amorphous Al3O3N network, reaction Al-N + H2O → Al-OH + H-N of one molecule with one Al-N bond, at one 1.87 Å bond picked for a low transition state, with the attacked Al bonded to 3 O and 1 N, and the leaving N to 4 Al at angles of 87°, 116° and 129° to the bond, at the transition state / r2SCAN+rVV10 (remark: a learned potential made the glass; other bonds change too; the attacked bond doesn't fully break) / Al(attacked)–N(leaving) distance 1.94 Å / r(Al_attacked–O_molecule) 2.64 Å / r(O_mol···H_transferred) 1.40 Å / N(leaving)–H(transferred) distance 1.15 Å